First-principles data

RPBE on rescaled r2SCAN geometries predicts that a free-standing wire, 2.11 nm across and running along [100], of Al (space group Fm-3m) (88-atom repeat unit) (remark: this method missed its lab check on elements' work functions) has a workfunction ϕ of 4.15 eV. r2SCAN+rVV10 with HSE06 band edges gives germanium-site niobium in rhombohedral GeTe (remark: a charge may not be stable; this method missed its lab check on levels) a zero-phonon line for electron capture in charge state +1 of 0.50 eV, an E_rel (e⁻ capture at q = +1) of 0.10 eV and an emission bandwidth at 300 K for electron capture by a center of charge +1 of 0.17 eV. ωB97M-V/C-PCM//B3LYP-D4 predicts that the rupture of the In–O linkage in [In(OH)3-OSi(OH)3]⁻, a cluster model of indium silicate, on reaction with HF2⁻ under aqueous conditions (3 additional explicit waters, etchant concentration 1 mol/L, via initial coordination of the entering group to the metal) (remark: this method missed its lab check; continuum solvation is poor at so high a charge; includes the metal's uptake of water; the metal may hold too few waters; forms with a further bridge, which can be much lower, were left out) has a ΔG(separated reactants → reactant complex) at 25 °C of 4.7 kJ mol⁻¹, a G(TS1) − G(separated reactants) for In–F formation at 25 °C of 9.1 kJ mol⁻¹, a Gibbs free energy at 25 °C of intermediate Int1 (after the metal binds a new ligand other than water, before bond cleavage) referenced to the infinitely separated reactants of -28.8 kJ mol⁻¹, a Gibbs free energy of TS2 (In–F bond formation) relative to the separated reactants at 25 °C of -14.0 kJ mol⁻¹, a relative Gibbs energy ΔG of INT2 (bond uncleaved, incoming non-water group bound to the metal, 25 °C, separated reactants as zero) of -41.2 kJ mol⁻¹ and a ΔG(separated reactants → TS3) at 25 °C with 2 H transfers in TS3 of -19.9 kJ mol⁻¹. optB88-vdW//r2SCAN+rVV10 gives the reaction [C2H3O2]* + HfCpCl3 → Cl* + [C2H3O2]Hf(C5H5)Cl2* (HfCpCl3 = trichloro(cyclopentadienyl)hafnium) at a full inhibitor layer of acetic acid (bound by AcOH → C2H3O2* + ½ H2; 7.6 per nm²), less one molecule per cell, on bare Ru(0001) (1.57 nm² cell) (remark: not checked against measurements) an E_TS relative to the separated reactants of 0.36 eV, a transition-state energy relative to the adsorbed state of 0.93 eV and an energy change of reaction from isolated reactants to adsorbed products of -1.14 eV. scalar-relativistic PBE0 gives a neutral Te atom interacting with a neutral Cs atom in vacuum (lowest electronic state found, head-on collision, vs. center-of-mass energy) (remark: not checked against measurements) a distance of closest approach r_0 at E = 1000 eV of 0.750 angstrom and a distance of closest approach r_0 at E = 3000 eV of 0.537 angstrom. rev-vdW-DF2 predicts that W(C2H4)Br_ads on tungsten (110) has a C–C bond distance in the adsorbate of 1.53 angstrom. B2GP-PLYP-D3(BJ)//ωB97X-D3(BJ) predicts that the electron-attachment-induced cleavage of vapor-phase WI6 into neutral WI5 and the atomic iodine anion (remark: not checked against measurements; the neutral has a lower form) has a thermodynamic energy threshold E_thr at 0 K of -1.74 eV. RPBE on rescaled r2SCAN geometries gives a freestanding 1.06 nm thick membrane with (110) surface orientation, made of IrAl (space group Pm-3m) (slab of 5 atomic layers, ordered F adlayer (7.9 atoms/nm²) on the top surface) a DOS at E_F per conductor atom of 0.311 states/(eV atom). r2SCAN ΔSCF on r2SCAN+rVV10 geometries gives a Cl atom (bonded to Ta; Cl-Ta 2.35 Å; one of 4 alike) of intact adsorbed TaCl5 on α-cristobalite SiO2(101) with 4.9 single silanols per nm² (coverage 0.61 per nm²) (remark: its lab check passed, but had no case like this) a Cl 2p3/2 core-electron binding energy (CEBE) from the adsorbate-free substrate's vacuum level on a scale anchored to one measured line of 204.75 eV. LC-ωPBE-D3(BJ)/SMD//B3LYP-D4 gives the aqueous cleavage of the Si-Ge bond of SiH-Ge at a corner of a ten-atom cage cut from silicon and capped with H, as on a (111) face, with Si elsewhere (a cluster model of SiGe) by OH⁻ (1 M etchant, +3 explicit H2O, direct reaction, no adduct formed) (remark: this method missed its lab check; the change with temperature is unreliable; ωB97M-V's barriers for Ge and SiGe are far above those from measured etch rates) a log10 k (Eyring, per bond, k in s⁻¹, 80 °C, 1 M etchant) of 2.1. transition-state theory on rev-vdW-DF2//r2SCAN+rVV10 predicts that the reaction BuCN → C5H8N* + H* (by C-H scission; BuCN = pentanenitrile) on bare Cu(111) (0.88 nm² cell, gas at 10 Pa) (remark: this method missed its lab check on sticking probabilities; assumes that the H is carried off) has a log10 of the net rate per site in s⁻¹ at 150 °C, ignoring competing reactions of -4.7, a log10 of the net rate per site in s⁻¹ at 250 °C, ignoring competing reactions of -3.8, a log10 of the net rate per site in s⁻¹ at 350 °C, ignoring competing reactions of -3.1 and a log10 of the net rate per site in s⁻¹ at 450 °C, ignoring competing reactions of -2.6. HSE06 predicts that a nitrogen-on-silicon antisite in β-Si3N4 (ground-state structure at each charge state q) (remark: not checked against measurements) has an acceptor level (-1/0) above E_v of 2.28 eV, a pressure coefficient of the (0/-1) transition level relative to the valence band maximum of 49 meV/GPa and a pressure coefficient of the energy separation from the (0/-1) level up to the CBM of -35 meV/GPa. LDA on r2SCAN+rVV10 geometries gives the Cu(110)/wz-AlN(0001)/Cu(110) heterostructure under short-circuit conditions (8 cation layers, fcc copper pseudomorphic to the film, single ferroelectric domain, abrupt junctions) (remark: the same calculation in r2SCAN+rVV10 missed its lab check; includes any change in the interface's bonding) a change in electron Schottky barrier height on polarization reversal (P away from minus toward the electrode) of 1.14 eV. rev-vdW-DF2 gives SiIN(CH3)2/t-MoSi2(112) (Si-terminated) (remark: some starts fell apart, so it may be short-lived) a net adsorbate charge (Bader partitioning of the electron density) of -0.37 e, a ΔWF on adsorption, 1.24 nm² per adsorbate of -0.60 eV and an ω_max of the adsorbate (harmonic) of 3028 cm^-1. r2SCAN on r2SCAN+rVV10 geometries predicts that an O atom (in C4H10AlO; bonded to C and Al, and to Mo of the surface) of reacted AlMe2(OiPr) (split into C4H10AlO (on Mo and O) and CH3 (on Mo)) on O-covered Mo(110) (0.50 ML, threefold sites, 2×1) (surface coverage 0.89 nm⁻²) (remark: other products may be lower) has a Bader charge on O in the ground state of -1.35 e, a q_Bader(O) with the core hole (hole charge included) of -0.82 e and a core-hole-induced increase in the adsorbate's Bader electron count (overestimates CT) of 0.36. HSE06 predicts that lanthanum-site rhodium in A-type La2O3 has a minimum Rh–O interatomic distance in charge state +6 of 1.87 angstrom, an off-center distance of the Rh dopant, charge state +6 of 0.59 angstrom, a minimum Rh–O interatomic distance in charge state +5 of 1.90 angstrom, an off-center distance of the Rh dopant, charge state +5 of 0.50 angstrom, a minimum Rh–O interatomic distance in charge state +2 of 1.90 angstrom and an off-center distance of the Rh dopant, charge state +2 of 0.27 angstrom. r2SCAN+rVV10 predicts that Cu_4/ML-MoTe2 (ML = monolayer) (lowest total energy among the structures sampled, no cluster-surface reaction) (remark: this method missed its lab check) has a −E_form per atom of the adsorbed cluster, relative to isolated adatoms (positive = stable) of 0.61 eV, an E_detach (one atom to an isolated adatom) of 1.00 eV, an excess energy per atom relative to the bulk metal of 1.77 eV, a mean adsorption energy per atom relative to free atoms (positive = exothermic) of 2.37 eV and an energy required to break up into separate 2- and 2-atom clusters on the surface of 1.37 eV. HSE06 on r2SCAN geometries gives an In atom (bonded to 4 O and 1 H; to 4 O without the defect; 1.97 Å from the defect) at an O vacancy holding two H (charge 0; as two H on metals; the missing O was bonded to 2 In and 2 Ga; nearest metals Ga at 1.8 Å, In at 2.1 Å, Ga at 2.4 Å, In at 2.5 Å and In at 3.6 Å) in amorphous InGaZnO4 (cooled at 270 K/ps) (remark: such values missed their lab check, which had only other elements; a learned potential made the glass) a ¹¹⁵In nuclear quadrupole coupling constant (C_Q) of -86 MHz. ωB97M-V//ωB97X-D3(BJ) predicts that the gas-phase dissociative ionization e⁻ + HfCp2F → HfCpF⁺ + Cp + 2 e⁻ (remark: not checked against measurements) has a thermodynamic energy threshold E_thr at 0 K of 10.99 eV. ωB97X-D3(BJ) gives gaseous MeCp⁺ (triplet, cation of: methylcyclopentadienyl radical) (remark: a ground state's spin is unsure) a Hirshfeld partial charge on the CH3 unit of 0.19 e, a Hirshfeld charge q of the C atom without C–H bonds of 0.10 e, a lowest net Hirshfeld charge on any CH fragment of 0.17 e, a maximum Hirshfeld partial charge among the CH groups of 0.18 e, an unpaired spin population on the CH3 group from Hirshfeld analysis of 0.08 and a Hirshfeld spin on the C not bound to H of 0.35. r2SCAN gives wurtzite AlN with 25% Sc on the cation sublattice (cell and ions relaxed to zero stress, single Al36Sc12N48 SQS cell) an ε_⊥^S (static, E ⊥ c) of 9.07 and a static dielectric constant parallel to c at constant strain, ε_∥^S of 11.98. ωB97X-D3(BJ) gives gaseous BMe2(NH2)⁺ (doublet, cation of: aminodimethylborane) a B Hirshfeld charge of 0.30 e, a net Hirshfeld charge of each methyl (CH3) ligand of 0.11 e, a sum of Hirshfeld atomic charges in the amido ligand of 0.48 e, a Hirshfeld ρ_s(B) of 0.06, a Hirshfeld spin population per CH3 ligand of 0.1 and a sum of Hirshfeld atomic spin populations over the amido ligand of 0.73. transition-state theory on r2SCAN+rVV10 predicts that the reaction O-H* + SiMe2(nOct)(NMe2) → O-SiMe2(nOct)* + HNMe2 (SiMe2(nOct)(NMe2) = (dimethylamino)dimethyl(octyl)silane) on amorphous Al2O3 with 7.2 OH per nm² (2.22 nm² cell, gas at 10 Pa) (remark: this method missed its lab check on sticking probabilities; a lower path may exist; one patch of a glass that a learned potential made; the slab has a lower form) has a common logarithm of the rate coefficient for the reverse process (per second) at 250 °C of -0.3 and a log10 of the reactive sticking probability at 250 °C of -5.5. r2SCAN+rVV10 gives the etch step *Hf + *OH + HF(g) → *Hf-F + H2O(g) (HF turning OH into H2O) on hydroxylated monoclinic HfO2(-111), with 2.3 terminal OH and 2.3 bridging OH per nm² (1.31 nm² cell) (remark: the saddle covers only a later part of the step) a ZPE correction to the activation energy (from the start of the reaction path) of -0.01 eV and a ΔZPE‡ (separated reactants → TS) of 0.12 eV.